Cu3Cr2F17 (space group C2/m)
functional: r2SCAN+U+rVV10
incompressibility: 43 GPa

Ba4CuN3 (space group P21/c)
functional: r2SCAN+rVV10
net magnetization: 0.0 μ_B/atom

cristobalite-type boron orthophosphate (space group I-4)
functional: PBE0
calculated smallest valence-to-conduction band separation at the same k-point: 10.40 eV
crystal density: 2.74 g/cc
experiment: density = 2.81 g/cm³

Cu3MgSi4O12 (space group P21/m)
functional: r2SCAN+U
crystal density: 3.68 g/cc

AgBi2Te4 (space group Cm)
functional: r2SCAN+rVV10
net magnetization: 0.0 μ_B/atom

TiMnH (space group Pmma), (011) surface
functional: DFT (r2SCAN)
WF: 3.6 eV

Ni6FeO7 (space group C2/c)
functional: r2SCAN+U
atomic volume: 9 Å³ per atom

Bi3SbTe6 (space group R-3m)
functional: G0W0@HSE06 with spin-orbit coupling
signed inversion gap at the G0W0 level (negative when bands are inverted): -0.14 eV
energy margin of the topological classification (G0W0): 0.14 eV
lasting inversion energy E_inv at the G_0W_0 level: -0.14 eV